Calculated properties

| formula | case | method | remark | ground-state IAO charge of F [e] |
|---|---|---|---|---|
| (0001) Al0.25Ga0.75N capped with Al2O3 | added F atom (bonded to 1 Ga at 1.83 Å and 1 Al at 1.96 Å with an angle of 136°; 0.7 Å into the amorphous Al2O3 from the interface at the Ga face (0001) of Al0.25Ga0.75N) at a Ga dangling bond (backed by three N) with added F (charge 0; 0.2 Å into the Al0.25Ga0.75N from the interface at the Ga face (0001) of Al0.25Ga0.75N) in a stack | HSE | one small model of the interface; the glass has partly ordered | -0.48 |